Task: estimate the PBE0-D3(BJ) result for gaseous Zr(SiH3)Cl3.
Answer: Zr-L bond length (L bound through Si) 2.726 Å, Zr-L bond length (L bound through Cl) 2.315 Å, intrinsic atomic orbital (IAO) charge of the central Zr atom 1.16 e and Bader partial charge on the Zr centre 2.12 e

Q: What does ωB97X-D3(BJ) give for the reactant complex of the gas-phase reaction Zr(N(CH3)2)4 + cyclo[NHSiH2NHSiH2] → Zr(NHSiH2NHSiH2N(CH3)2)(N(CH3)2)3 (singlet; second reactant: a molecular model of a silazane ring of two Si; surface modeled: silicon nitride)?
A: The Zr–Si distance for the extra bond between the two reactants is 2.79 Å, the order of the additional zirconium-silicon bond between the two reacting species from Mayer analysis is 0.31, the Zr–H bond length for the shorter additional bond between the two reactants is 2.03 Å, the Zr-H Mayer bond index for the shorter of the additional bonds between the reactant fragments is 0.35, the Zr–H bond length for the longer additional bond between the two reactants is 2.35 Å and the Zr-H Mayer bond index for the longer of the additional bonds between the reactant fragments is 0.18.